Computed values

crystal	space group	system	theory	remark	result
Y2Pt	Pnma	(001) surface, 17.4 Å film	PET-OMat-S (machine-learned potential)	-	surface energy 0.78 J/m²
Na2Li2CaBi2	R-3m	(11-20) surface, 12.3 Å film	r²SCAN	-	ionization energy 3.84 eV
Br4 Cl2 Re1 Tl2	C2/m, No. 12	-	r²SCAN	not the ground state	volume 29.9 Å³ per atom
Hf1 Mn1 Pd14	P4/mmm, No. 123	neutral v_Pd center (site 2 of 5), 32-atom cell	PBEsol	-	mean outward shift of the defect site's first shell of neighbours -0.024 Å; largest shift of a host atom 0.034 Å
Ag2 K2 S4 Zr1	C2, No. 5	neutral v_Zr center, 36-atom cell, from the pure elements	SevenNet-0+D3(BJ) (machine-learned potential)	-	formation energy 7.14 eV
Cd8 S3 Se5	P3m1, No. 156	As_Se center (site 2 of 5), 1 in 15	PBEsol	doubtful: the moment doesn't fit the electron count, so bands are partly filled on this k-mesh	theoretical widest gap near the Fermi level 0.289 eV; theoretical gap between filled and empty levels 0.000 eV
(1 0 0)-oriented Al1 Au2 Ba1 Ga1 surface	P4/nmm, No. 129	9.2 Å film	optB86b-vdW	doubtful: it includes the strain energy of another functional's geometry	surface energy 0.91 J/m²
BaZn2AsSb	P4/nmm	(100) surface, 9.7 Å film	HSE06	doubtful	density of states within about 0.2 eV of the Fermi level 0.226 states/eV per atom
AgAl7	Fm-3m	-	r²SCAN	-	lattice constant a 8.019 Å
Ca5 Ge3 O1	Fmmm, No. 69	-	HSEsol	-	density of states within about 0.4 eV of the Fermi level 0.430 states/eV per atom
(1 1 1)-oriented Cr1 V1 surface	Fd-3m, No. 227	16.6 Å film	PBEsol	-	density of states within about 0.2 eV of the Fermi level 0.872 states/eV per atom
Ti3Pt2NiGe3	P3m1	(11-20) surface, 4.1 Å film	r2SCAN+rVV10	-	surface energy 2.21 J/m²